Relaxed structures from a DFT study of Sb on Se's site in Ge4Se3S (P-1)

They can include metastable forms and reference structures, such as a clean host or a free molecule. Learned potentials proposed many of the starting structures, and made any amorphous part.

A periodic cell (Ge32S8SbSe23, charge -1), relaxed in r2SCAN+rVV10:
64
Lattice="-11.7588 0.0165 -0.0215 3.5389 -2.9523 -10.8487 -3.7098 -11.5476 0.0072" pbc="T T T"
Ge -11.808 -13.507 -9.594
Ge -5.879 -13.441 -9.534
Ge -9.229 -10.513 -9.485
Ge -6.93 -7.651 -9.521
Ge -1.031 -7.708 -9.478
Ge -3.376 -10.622 -9.356
Ge -4.51 -4.789 -9.449
Ge 1.326 -4.786 -9.421
Sb -0.138 -10.852 -9.336
Se -8.388 -13.802 -9.235
Se -2.545 -13.82 -9.196
Se -5.93 -10.922 -9.231
Se -3.513 -8.087 -9.213
Se -9.409 -7.985 -9.219
Se -7.013 -5.139 -9.216
Se -1.173 -5.135 -9.219
S -8.832 -10.912 -7.091
S -4.06 -5.16 -7.074
S -9.943 -5.122 -7.067
Se -7.636 -2.215 -7.078
S -3.032 -10.911 -6.974
Se -6.498 -8.028 -7.021
Se -0.651 -7.96 -6.969
Se -1.778 -2.218 -7.018
Ge -8.83 -13.314 -6.738
Ge -2.973 -13.329 -6.682
Ge -6.442 -10.575 -6.742
Ge -0.622 -10.512 -6.68
Ge -4 -7.572 -6.704
Ge -9.883 -7.527 -6.711
Ge -1.681 -4.761 -6.732
Ge -7.553 -4.735 -6.725
Ge -10.249 -9.724 -4.187
Ge -7.866 -6.918 -4.162
Ge -2.045 -6.921 -4.151
Ge -5.439 -3.988 -4.157
Ge -3.124 -1.15 -4.155
Ge -9.005 -1.136 -4.186
Ge -4.39 -9.715 -4.149
Ge 0.431 -3.967 -4.139
Se -10.205 -12.256 -3.862
Se -11.272 -6.481 -3.859
Se -4.329 -12.256 -3.83
S -7.852 -9.336 -3.813
S -2.011 -9.325 -3.771
Se -5.372 -6.498 -3.81
S -8.944 -3.557 -3.831
S -3.06 -3.562 -3.796
Se -10.78 -9.349 -1.677
Se -8.355 -6.443 -1.669
Se -11.832 -3.569 -1.661
Se -5.989 -3.562 -1.674
Se -3.585 -0.668 -1.652
Se -9.456 -0.646 -1.669
Se -4.9 -9.389 -1.648
Se -2.435 -6.438 -1.647
Ge -8.498 -3.918 -1.456
Ge -13.297 -9.661 -1.417
Ge -7.422 -9.677 -1.438
Ge -2.592 -3.915 -1.419
Ge -6.082 -1.047 -1.356
Ge -10.852 -6.825 -1.329
Ge -0.183 -1.051 -1.306
Ge -4.896 -6.885 -1.163

A periodic cell (Ge32S8SbSe23, charge +1), relaxed in r2SCAN+rVV10:
64
Lattice="-11.7588 0.0165 -0.0215 3.5389 -2.9523 -10.8487 -3.7098 -11.5476 0.0072" pbc="T T T"
Ge -11.93 -13.451 -9.807
Ge -5.839 -13.462 -9.578
Ge -6.99 -7.593 -9.621
Ge -9.259 -10.462 -9.533
Ge -4.513 -4.778 -9.505
Ge 1.361 -4.838 -9.429
Se -8.358 -13.793 -9.293
Se -5.832 -10.934 -9.284
Ge -1.024 -7.86 -9.263
Se -7.034 -5.092 -9.261
Se -2.59 -13.852 -9.191
Ge -3.297 -10.622 -9.247
Se -3.497 -8.119 -9.208
Se -9.47 -7.945 -9.225
Se -1.117 -5.308 -9.232
Sb -0.14 -10.861 -9.015
S -8.818 -10.898 -7.154
Se -7.606 -2.068 -7.232
Se -6.511 -7.991 -7.107
S -4.069 -5.162 -7.116
S -9.926 -5.116 -7.061
Se -1.751 -2.263 -7.055
S -3.074 -10.941 -6.885
Ge -8.809 -13.296 -6.824
Ge -6.449 -10.533 -6.81
Se -0.649 -7.951 -6.809
Ge -7.562 -4.631 -6.797
Ge -4.034 -7.552 -6.707
Ge -9.821 -7.527 -6.679
Ge -1.699 -4.8 -6.73
Ge 0.747 -1.844 -6.637
Ge -0.735 -10.472 -6.353
Ge -7.936 -6.907 -4.16
Ge -11.295 -3.97 -4.17
Ge -3.112 -1.167 -4.165
Ge -10.271 -9.725 -4.122
Ge -4.378 -9.743 -4.124
Ge -2.043 -6.914 -4.082
Ge -5.441 -3.928 -4.149
Ge -8.986 -1.12 -4.14
Se -10.188 -12.268 -3.863
Se -5.405 -6.491 -3.902
S -8.91 -3.542 -3.851
Se -4.306 -12.288 -3.826
S -7.88 -9.325 -3.847
Se -11.264 -6.508 -3.84
S -3.047 -3.578 -3.799
S -2.01 -9.33 -3.73
Se -8.322 -6.445 -1.668
Se -11.835 -3.596 -1.678
Se -5.945 -3.595 -1.653
Se -3.554 -0.664 -1.673
Se -10.767 -9.357 -1.636
Se -4.94 -9.334 -1.646
Se -2.497 -6.454 -1.588
Se -9.43 -0.677 -1.649
Ge -7.46 -9.677 -1.469
Ge -8.463 -3.91 -1.468
Ge -13.284 -9.695 -1.378
Ge -5.029 -6.79 -1.408
Ge -2.605 -3.906 -1.424
Ge -6.032 -1.069 -1.365
Ge -10.823 -6.818 -1.324
Ge -0.169 -1.088 -1.32

A periodic cell (Ge32S8SbSe23, atomic moments summing to 0.6 μB), relaxed in r2SCAN+rVV10:
64
Lattice="-11.7588 0.0165 -0.0215 3.5389 -2.9523 -10.8487 -3.7098 -11.5476 0.0072" pbc="T T T"
Ge -11.868 -13.486 -9.665
Ge -6.95 -7.629 -9.567
Ge -5.873 -13.45 -9.545
Ge -9.253 -10.469 -9.517
Ge -4.513 -4.783 -9.472
Ge -1.024 -7.759 -9.379
Ge 1.341 -4.802 -9.418
Se -8.384 -13.799 -9.255
Se -5.895 -10.929 -9.25
Ge -3.341 -10.623 -9.297
Se -2.572 -13.83 -9.193
Sb -0.166 -10.83 -9.221
Se -3.51 -8.101 -9.219
Se -9.432 -7.955 -9.226
Se -1.147 -5.194 -9.213
Se -7.02 -5.128 -9.235
S -8.857 -10.904 -7.128
Se -6.492 -8.005 -7.06
S -4.063 -5.169 -7.091
S -9.941 -5.12 -7.059
Se -7.629 -2.162 -7.131
Se -1.762 -2.229 -7.027
S -3.049 -10.928 -6.929
Se -0.639 -7.947 -6.893
Ge -8.829 -13.304 -6.77
Ge -6.476 -10.553 -6.775
Ge -7.555 -4.694 -6.751
Ge -3.997 -7.575 -6.718
Ge -9.85 -7.525 -6.695
Ge -1.691 -4.774 -6.728
Ge 0.747 -1.814 -6.664
Ge -0.666 -10.494 -6.568
Ge -7.915 -6.909 -4.153
Ge -11.305 -3.967 -4.166
Ge -3.12 -1.16 -4.157
Ge -9.003 -1.127 -4.169
Ge -10.267 -9.72 -4.147
Ge -4.369 -9.741 -4.143
Ge -2.024 -6.932 -4.133
Ge -5.439 -3.955 -4.137
Se -10.203 -12.263 -3.864
Se -5.396 -6.497 -3.86
Se -4.32 -12.285 -3.822
S -7.87 -9.325 -3.828
S -1.998 -9.337 -3.751
Se -11.254 -6.503 -3.848
S -8.924 -3.552 -3.834
S -3.053 -3.569 -3.792
Se -4.919 -9.354 -1.661
Se -8.324 -6.45 -1.655
Se -11.831 -3.587 -1.671
Se -9.44 -0.671 -1.658
Se -3.573 -0.667 -1.658
Se -10.774 -9.352 -1.647
Se -2.458 -6.45 -1.635
Se -5.959 -3.576 -1.649
Ge -7.441 -9.68 -1.457
Ge -8.475 -3.916 -1.456
Ge -13.293 -9.688 -1.399
Ge -2.593 -3.917 -1.417
Ge -6.06 -1.049 -1.361
Ge -10.829 -6.822 -1.322
Ge -4.963 -6.831 -1.338
Ge -0.171 -1.076 -1.307

A periodic cell (Ge32S8SbSe23, charge -1), relaxed in r2SCAN+rVV10:
64
Lattice="-11.7588 0.0165 -0.0215 3.5389 -2.9523 -10.8487 -3.7098 -11.5476 0.0072" pbc="T T T"
Ge -11.75 -13.452 -9.579
Ge -4.593 -4.746 -9.586
Ge -5.856 -13.444 -9.532
Ge -9.312 -10.581 -9.463
Ge -6.974 -7.656 -9.547
Ge -1.069 -7.652 -9.514
Ge -3.413 -10.583 -9.417
Ge 1.358 -4.8 -9.448
Se -8.357 -13.779 -9.231
Se -2.476 -13.82 -9.183
Se -5.932 -10.913 -9.223
Se -0.066 -10.938 -9.211
Se -3.555 -8.056 -9.207
Se -9.465 -8.041 -9.232
Se -7.085 -5.138 -9.203
Se -1.165 -5.133 -9.205
S -8.844 -10.937 -7.067
S -9.955 -5.144 -7.069
S -4.092 -5.139 -7.107
Se -7.595 -2.224 -7.077
S -2.965 -10.932 -7.032
Se -6.536 -8.003 -7.04
Se -0.651 -8.013 -7.01
Se -1.743 -2.221 -7.026
Ge -8.79 -13.353 -6.714
Ge -12.342 -10.543 -6.721
Ge -6.47 -10.542 -6.727
Ge -9.896 -7.547 -6.726
Ge -4.024 -7.524 -6.721
Ge -1.73 -4.761 -6.722
Ge -7.567 -4.747 -6.704
Ge -2.921 -13.339 -6.65
Ge -10.204 -9.731 -4.167
Ge 0.418 -3.982 -4.152
Ge -8.999 -1.157 -4.154
Ge -6.841 -12.658 -4.139
Ge -4.336 -9.748 -4.125
Ge -7.916 -6.924 -4.149
Ge -2.054 -6.932 -4.144
Ge -5.484 -3.922 -4.145
Se -10.17 -12.271 -3.905
Se -11.287 -6.497 -3.862
S -8.947 -3.599 -3.873
Se -4.319 -12.276 -3.793
S -7.821 -9.345 -3.822
S -1.962 -9.329 -3.763
Se -5.409 -6.464 -3.838
S -3.113 -3.531 -3.81
Se -10.711 -9.343 -1.669
Se -8.34 -6.45 -1.661
Se -11.898 -3.612 -1.673
Se -3.587 -0.659 -1.655
Se -4.865 -9.361 -1.64
Se -2.51 -6.428 -1.648
Se -6.041 -3.526 -1.645
Ge -8.549 -3.868 -1.498
Sb -9.36 -0.74 -1.501
Ge -7.397 -9.682 -1.435
Ge -13.235 -9.603 -1.396
Ge -10.813 -6.838 -1.355
Ge -2.644 -3.909 -1.44
Ge -6.12 -0.997 -1.395
Ge -4.989 -6.835 -1.333
Ge -0.254 -1.115 -1.264

A periodic cell (Ge32S8SbSe23, charge +1), relaxed in r2SCAN+rVV10:
64
Lattice="-11.7588 0.0165 -0.0215 3.5389 -2.9523 -10.8487 -3.7098 -11.5476 0.0072" pbc="T T T"
Ge -11.786 -13.407 -9.619
Ge -5.829 -13.457 -9.479
Ge -9.322 -10.554 -9.469
Ge -6.966 -7.695 -9.518
Ge -1.116 -7.662 -9.488
Ge -3.454 -10.561 -9.422
Ge -4.485 -4.854 -9.375
Ge 1.314 -4.804 -9.434
Se -8.344 -13.845 -9.267
Se -2.517 -13.802 -9.227
Se -5.953 -10.927 -9.207
Se -0.085 -10.91 -9.209
Se -9.476 -8.019 -9.232
Se -3.61 -8.029 -9.206
Se -7.03 -5.166 -9.244
Se -1.206 -5.136 -9.172
S -8.871 -10.937 -7.097
S -9.981 -5.124 -7.067
Se -7.582 -2.241 -7.12
S -3.007 -10.933 -7.043
Se -6.548 -7.997 -7.013
Se -0.675 -8.016 -6.982
S -4.098 -5.152 -7.006
Se -1.735 -2.21 -6.964
Ge -8.781 -13.359 -6.793
Ge -7.583 -4.769 -6.759
Ge -2.918 -13.336 -6.738
Ge -0.631 -10.559 -6.724
Ge -6.493 -10.544 -6.719
Ge -4.03 -7.585 -6.699
Ge -9.913 -7.544 -6.728
Ge -1.704 -4.762 -6.685
Ge -8.873 -1.237 -4.533
Ge -10.193 -9.659 -4.186
Ge -7.898 -6.883 -4.154
Ge 0.401 -3.992 -4.216
Ge -2.052 -6.975 -4.108
Ge -5.435 -3.941 -4.14
Se -10.104 -12.255 -4.023
Ge -4.338 -9.749 -4.043
S -8.92 -3.612 -3.991
Ge -3.104 -1.111 -4.022
Se -11.298 -6.506 -3.87
S -7.829 -9.296 -3.777
Se -5.401 -6.468 -3.783
Se -4.295 -12.266 -3.676
S -1.968 -9.381 -3.69
S -3.08 -3.521 -3.738
Sb -9.364 -0.728 -1.854
Se -10.677 -9.311 -1.668
Se -11.836 -3.654 -1.703
Se -4.894 -9.346 -1.582
Se -2.479 -6.464 -1.615
Se -8.373 -6.317 -1.642
Ge -8.544 -3.769 -1.637
Se -6.049 -3.5 -1.649
Ge -6.229 -1.009 -1.558
Se -3.695 -0.635 -1.553
Ge -7.437 -9.641 -1.377
Ge -10.834 -6.78 -1.353
Ge -2.585 -3.959 -1.363
Ge -13.165 -9.619 -1.308
Ge -4.969 -6.825 -1.26
Ge -0.182 -1.194 -1.146

A periodic cell (Ge32S8SbSe23, atomic moments summing to 0.6 μB), relaxed in r2SCAN+rVV10:
64
Lattice="-11.7588 0.0165 -0.0215 3.5389 -2.9523 -10.8487 -3.7098 -11.5476 0.0072" pbc="T T T"
Ge -11.769 -13.424 -9.601
Ge -5.842 -13.459 -9.507
Ge -9.319 -10.56 -9.468
Ge -6.969 -7.677 -9.536
Ge -1.096 -7.667 -9.504
Ge -3.434 -10.577 -9.421
Ge -4.526 -4.815 -9.429
Ge 1.334 -4.805 -9.446
Se -8.35 -13.821 -9.235
Se -2.5 -13.813 -9.218
Se -5.943 -10.93 -9.214
Se -0.076 -10.918 -9.211
Se -9.469 -8.025 -9.231
Se -3.587 -8.045 -9.21
Se -7.053 -5.154 -9.217
Se -1.191 -5.141 -9.2
S -8.858 -10.929 -7.085
S -9.978 -5.13 -7.07
Se -7.594 -2.225 -7.101
S -2.981 -10.943 -7.042
Se -6.54 -7.995 -7.028
Se -0.662 -8.011 -6.999
S -4.09 -5.154 -7.045
Se -1.732 -2.218 -7
Ge -8.794 -13.346 -6.746
Ge -2.908 -13.35 -6.708
Ge -12.36 -10.546 -6.731
Ge -6.482 -10.54 -6.724
Ge -4.026 -7.569 -6.707
Ge -9.906 -7.543 -6.723
Ge -1.704 -4.764 -6.715
Ge -7.587 -4.749 -6.729
Ge -8.943 -1.197 -4.318
Ge -10.201 -9.691 -4.176
Ge 0.405 -3.993 -4.184
Ge -4.333 -9.753 -4.084
Ge -2.06 -6.951 -4.123
Ge -7.918 -6.897 -4.149
Ge -5.46 -3.923 -4.131
Ge -3.116 -1.108 -4.091
Se -10.142 -12.258 -3.969
Se -11.297 -6.506 -3.866
S -8.94 -3.608 -3.935
S -7.825 -9.316 -3.806
Se -5.415 -6.465 -3.819
S -3.095 -3.525 -3.771
Se -4.308 -12.278 -3.735
S -1.961 -9.348 -3.729
Se -10.69 -9.319 -1.667
Se -8.354 -6.385 -1.652
Se -11.872 -3.638 -1.689
Sb -9.352 -0.74 -1.662
Se -4.877 -9.34 -1.615
Se -2.491 -6.445 -1.626
Ge -8.55 -3.816 -1.566
Se -6.045 -3.514 -1.643
Se -3.629 -0.642 -1.614
Ge -6.169 -0.997 -1.479
Ge -7.411 -9.66 -1.417
Ge -13.194 -9.608 -1.358
Ge -10.822 -6.804 -1.354
Ge -2.617 -3.936 -1.4
Ge -4.98 -6.819 -1.307
Ge -0.22 -1.16 -1.21

A periodic cell (Ge32S8SbSe23, charge -1), relaxed in r2SCAN+rVV10:
64
Lattice="-11.7588 0.0165 -0.0215 3.5389 -2.9523 -10.8487 -3.7098 -11.5476 0.0072" pbc="T T T"
Ge -11.769 -13.414 -9.607
Ge -5.849 -13.482 -9.506
Ge -9.29 -10.548 -9.457
Ge -1.082 -7.67 -9.518
Ge -6.953 -7.646 -9.544
Ge 1.316 -4.803 -9.471
Ge -3.403 -10.593 -9.447
Ge -4.566 -4.772 -9.437
Se -2.526 -13.815 -9.299
Se -0.06 -10.875 -9.287
Se -8.352 -13.795 -9.183
Se -5.911 -10.944 -9.226
Se -3.571 -8.064 -9.214
Se -9.451 -8.02 -9.24
Se -7.075 -5.142 -9.182
Se -1.202 -5.142 -9.224
S -2.917 -10.991 -7.075
S -8.821 -10.878 -7.073
S -4.09 -5.152 -7.06
S -10.027 -5.148 -7.096
Se -6.507 -8.007 -7.036
Se -0.652 -8.004 -7.024
Se -1.698 -2.242 -7.014
Sb -7.692 -2.125 -6.927
Ge -12.301 -10.586 -6.811
Ge 0.861 -1.855 -6.794
Ge -8.745 -13.28 -6.683
Ge -6.45 -10.53 -6.745
Ge -4.004 -7.561 -6.711
Ge -9.926 -7.535 -6.741
Ge -7.644 -4.807 -6.685
Ge -1.697 -4.773 -6.723
Ge -8.933 -1.212 -4.345
Ge -7.927 -6.917 -4.179
Ge -3.134 -1.126 -4.171
Ge -10.235 -9.733 -4.132
Ge -4.35 -9.744 -4.141
Ge -2.053 -6.945 -4.131
Ge 0.427 -3.965 -4.109
Ge -5.455 -3.933 -4.14
Se -5.414 -6.479 -3.85
Se -10.171 -12.265 -3.802
Se -4.322 -12.26 -3.803
S -7.853 -9.345 -3.804
S -1.983 -9.341 -3.762
Se -11.298 -6.497 -3.835
S -8.947 -3.597 -3.801
S -3.073 -3.542 -3.801
Se -4.905 -9.335 -1.662
Se -9.447 -0.665 -1.678
Se -10.76 -9.352 -1.641
Se -8.352 -6.44 -1.643
Se -2.482 -6.431 -1.64
Se -11.86 -3.558 -1.646
Se -5.991 -3.571 -1.641
Se -3.58 -0.665 -1.632
Ge -13.292 -9.716 -1.39
Ge -7.424 -9.684 -1.424
Ge -8.507 -3.907 -1.422
Ge -2.619 -3.899 -1.426
Ge -10.84 -6.831 -1.326
Ge -4.983 -6.817 -1.341
Ge -6.073 -1.039 -1.299
Ge -0.153 -1.024 -1.293

A periodic cell (Ge32S8SbSe23, charge +1), relaxed in r2SCAN+rVV10:
64
Lattice="-11.7588 0.0165 -0.0215 3.5389 -2.9523 -10.8487 -3.7098 -11.5476 0.0072" pbc="T T T"
Ge -11.885 -13.353 -9.862
Ge -3.478 -10.555 -9.498
Ge -9.27 -10.548 -9.472
Ge -1.091 -7.709 -9.516
Ge -6.948 -7.574 -9.468
Ge 1.333 -4.873 -9.477
Se -2.587 -13.842 -9.424
Ge -5.917 -13.433 -9.436
Se -0.087 -10.857 -9.428
Ge -4.537 -4.753 -9.336
Se -5.971 -10.908 -9.157
Se -3.584 -8.051 -9.182
Se -9.436 -8.016 -9.239
Se -1.175 -5.18 -9.204
Se -8.397 -13.79 -9.056
Se -7.04 -5.054 -9.067
Sb -7.73 -2.135 -7.181
S -2.913 -11.019 -7.118
S -8.901 -10.813 -7.056
S -10.052 -5.164 -7.088
Ge -2.797 -13.398 -6.953
Ge -12.304 -10.676 -6.99
Se -0.638 -8.117 -7.005
Se -6.526 -7.953 -6.98
S -4.042 -5.149 -6.994
Se -1.633 -2.237 -6.966
Ge -6.518 -10.469 -6.66
Ge -9.921 -7.578 -6.727
Ge -4.003 -7.561 -6.655
Ge -1.642 -4.792 -6.69
Ge -8.833 -13.173 -6.514
Ge -7.729 -4.783 -6.542
Ge -4.298 -9.77 -4.182
Ge -3.059 -1.172 -4.157
Ge -10.273 -9.708 -4.108
Ge -7.935 -6.919 -4.137
Ge -2.008 -6.95 -4.127
Ge -11.33 -3.939 -4.099
Ge -5.416 -3.946 -4.145
Ge -9.008 -1.137 -4.071
Se -5.406 -6.486 -3.871
Se -10.19 -12.262 -3.822
Se -4.233 -12.3 -3.828
S -7.888 -9.357 -3.817
S -1.937 -9.372 -3.775
Se -11.26 -6.485 -3.827
S -8.929 -3.554 -3.777
S -3.023 -3.579 -3.801
Se -4.915 -9.337 -1.727
Se -10.765 -9.346 -1.596
Se -8.337 -6.455 -1.61
Se -2.465 -6.467 -1.647
Se -11.826 -3.562 -1.603
Se -5.949 -3.586 -1.647
Se -9.388 -0.68 -1.583
Se -3.514 -0.701 -1.646
Ge -7.421 -9.707 -1.457
Ge -13.277 -9.693 -1.421
Ge -4.981 -6.812 -1.376
Ge -8.464 -3.921 -1.405
Ge -2.597 -3.929 -1.417
Ge -10.84 -6.814 -1.317
Ge -6.008 -1.065 -1.328
Ge -0.126 -1.042 -1.329

A periodic cell (Ge32S8SbSe23, atomic moments summing to 0.6 μB), relaxed in r2SCAN+rVV10:
64
Lattice="-11.7588 0.0165 -0.0215 3.5389 -2.9523 -10.8487 -3.7098 -11.5476 0.0072" pbc="T T T"
Ge -11.832 -13.373 -9.711
Ge -5.894 -13.458 -9.472
Ge -3.442 -10.581 -9.46
Ge -9.281 -10.547 -9.457
Ge -1.08 -7.688 -9.517
Ge -6.946 -7.612 -9.505
Ge 1.329 -4.835 -9.471
Se -2.561 -13.828 -9.361
Se -0.076 -10.858 -9.355
Ge -4.548 -4.759 -9.375
Se -5.943 -10.926 -9.184
Se -3.571 -8.061 -9.2
Se -9.442 -8.019 -9.238
Se -1.184 -5.158 -9.224
Se -8.384 -13.789 -9.111
Se -7.055 -5.101 -9.124
S -2.914 -11.006 -7.086
S -8.858 -10.834 -7.056
S -10.041 -5.154 -7.091
Se -6.518 -7.98 -7.005
Se -0.649 -8.047 -7.017
S -4.062 -5.158 -7.022
Se -1.673 -2.243 -6.994
Sb -7.723 -2.122 -7.04
Ge -2.822 -13.405 -6.865
Ge -12.298 -10.628 -6.89
Ge -6.481 -10.495 -6.695
Ge -9.927 -7.555 -6.736
Ge -4.002 -7.568 -6.688
Ge -1.664 -4.781 -6.719
Ge -8.791 -13.214 -6.585
Ge -7.687 -4.798 -6.616
Ge -4.317 -9.764 -4.168
Ge -7.925 -6.92 -4.159
Ge -5.427 -3.948 -4.151
Ge -3.09 -1.16 -4.174
Ge -10.257 -9.717 -4.119
Ge -2.019 -6.947 -4.137
Ge -11.331 -3.942 -4.117
Ge -8.996 -1.15 -4.127
Se -5.403 -6.488 -3.858
Se -10.191 -12.261 -3.81
Se -4.27 -12.291 -3.816
S -7.873 -9.353 -3.812
S -1.951 -9.361 -3.771
Se -11.269 -6.488 -3.829
S -8.939 -3.562 -3.78
S -3.041 -3.568 -3.803
Se -4.902 -9.343 -1.702
Se -5.965 -3.583 -1.652
Se -10.76 -9.343 -1.614
Se -2.468 -6.457 -1.648
Se -8.34 -6.449 -1.627
Se -11.843 -3.564 -1.625
Se -9.414 -0.671 -1.607
Se -3.54 -0.689 -1.647
Ge -13.282 -9.69 -1.408
Ge -7.414 -9.702 -1.444
Ge -4.975 -6.823 -1.355
Ge -8.477 -3.919 -1.408
Ge -2.607 -3.922 -1.421
Ge -10.836 -6.816 -1.316
Ge -6.03 -1.059 -1.313
Ge -0.149 -1.039 -1.309

A periodic cell (Ge32S8SbSe23, charge +1), relaxed in r2SCAN+rVV10:
64
Lattice="-11.7588 0.0165 -0.0215 3.5389 -2.9523 -10.8487 -3.7098 -11.5476 0.0072" pbc="T T T"
Ge -11.849 -13.585 -9.873
Ge -5.784 -13.447 -9.561
Ge -7.007 -7.732 -9.65
Ge -1.092 -7.738 -9.486
Ge -4.512 -4.794 -9.496
Ge 1.292 -4.848 -9.522
Ge -9.254 -10.698 -9.407
Ge -3.304 -10.564 -9.364
Se -7.065 -5.183 -9.368
Se -8.308 -13.79 -9.273
Se -5.823 -10.909 -9.27
Se -9.503 -8.135 -9.279
Se -2.511 -13.87 -9.234
Se -3.576 -8.045 -9.218
Se -1.196 -5.206 -9.225
Se -11.693 -11.257 -8.812
S -9.941 -5.21 -7.157
S -8.67 -10.936 -7.072
Se -6.548 -7.936 -7.125
S -4.128 -5.107 -7.106
Se -1.708 -2.223 -7.054
Sb -11.312 -13.44 -7.044
S -3.031 -10.936 -6.954
Se -0.661 -7.935 -6.969
Ge -7.652 -4.701 -6.992
Ge -8.619 -13.323 -6.775
Ge -6.334 -10.474 -6.779
Ge -9.876 -7.631 -6.785
Ge -2.893 -13.355 -6.656
Ge -4.06 -7.499 -6.735
Ge -1.734 -4.749 -6.722
Ge -0.838 -10.323 -6.087
Ge -4.414 -9.747 -4.175
Ge -7.949 -6.905 -4.194
Ge -2.05 -6.867 -4.157
Ge 0.452 -3.981 -4.189
Ge -5.479 -3.918 -4.155
Ge -8.96 -1.156 -4.196
Ge -3.144 -1.149 -4.172
Ge -10.217 -9.746 -4.132
Se -4.323 -12.273 -3.858
S -7.849 -9.329 -3.85
Se -11.288 -6.497 -3.86
Se -5.432 -6.483 -3.901
S -8.923 -3.564 -3.866
Se -10.171 -12.276 -3.812
S -2.002 -9.322 -3.846
S -3.085 -3.562 -3.831
Se -10.742 -9.365 -1.662
Se -4.886 -9.339 -1.667
Se -2.509 -6.464 -1.652
Se -8.364 -6.447 -1.694
Se -11.865 -3.576 -1.726
Se -9.436 -0.68 -1.68
Se -3.555 -0.67 -1.656
Se -5.97 -3.594 -1.649
Ge -7.415 -9.683 -1.459
Ge -8.494 -3.915 -1.474
Ge -2.63 -3.921 -1.465
Ge -13.246 -9.723 -1.439
Ge -10.849 -6.828 -1.35
Ge -5.017 -6.801 -1.407
Ge -0.182 -1.073 -1.38
Ge -6.041 -1.068 -1.305

A periodic cell (Ge32S8SbSe23, charge +1), relaxed in r2SCAN+rVV10:
64
Lattice="-11.7588 0.0165 -0.0215 3.5389 -2.9523 -10.8487 -3.7098 -11.5476 0.0072" pbc="T T T"
Ge -11.865 -13.373 -9.752
Ge -5.955 -13.42 -9.453
Ge -9.284 -10.548 -9.454
Ge -3.505 -10.544 -9.526
Ge -1.105 -7.699 -9.53
Ge -6.966 -7.575 -9.468
Ge 1.335 -4.862 -9.475
Se -2.588 -13.835 -9.432
Se -0.095 -10.864 -9.426
Ge -4.561 -4.734 -9.343
Se -5.999 -10.893 -9.163
Se -9.456 -8.015 -9.241
Se -3.603 -8.038 -9.202
Se -1.176 -5.169 -9.222
Se -7.06 -5.056 -9.07
Se -8.428 -13.771 -9.043
S -2.944 -11.004 -7.137
S -10.064 -5.156 -7.084
Sb -7.793 -2.102 -7.067
Ge -2.836 -13.381 -6.97
S -8.913 -10.807 -7.037
Ge -0.575 -10.663 -6.969
Se -0.658 -8.088 -7.017
Se -6.531 -7.945 -6.977
S -4.056 -5.149 -6.999
Se -1.662 -2.23 -6.98
Ge -6.526 -10.461 -6.662
Ge -9.937 -7.57 -6.728
Ge -4.006 -7.56 -6.671
Ge -1.662 -4.789 -6.709
Ge -8.864 -13.159 -6.486
Ge -7.74 -4.783 -6.548
Ge -4.281 -9.778 -4.199
Ge -3.03 -1.187 -4.179
Ge -10.26 -9.705 -4.095
Ge -1.996 -6.966 -4.137
Ge -7.93 -6.918 -4.138
Ge -11.311 -3.948 -4.095
Ge -5.408 -3.948 -4.14
Ge -8.959 -1.179 -4.072
Se -4.197 -12.314 -3.856
Se -5.403 -6.488 -3.879
Se -10.162 -12.261 -3.796
S -7.875 -9.354 -3.823
S -1.916 -9.392 -3.792
Se -11.251 -6.495 -3.826
S -3.01 -3.588 -3.812
S -8.908 -3.584 -3.749
Se -4.896 -9.352 -1.744
Se -2.453 -6.47 -1.656
Se -3.484 -0.711 -1.66
Se -10.763 -9.352 -1.585
Se -8.328 -6.468 -1.601
Se -11.819 -3.571 -1.602
Se -5.928 -3.596 -1.638
Se -9.375 -0.677 -1.583
Ge -7.397 -9.716 -1.466
Ge -13.281 -9.69 -1.428
Ge -4.965 -6.829 -1.388
Ge -8.446 -3.936 -1.375
Ge -2.589 -3.933 -1.425
Ge -10.835 -6.82 -1.312
Ge -5.972 -1.076 -1.301
Ge -0.115 -1.043 -1.346
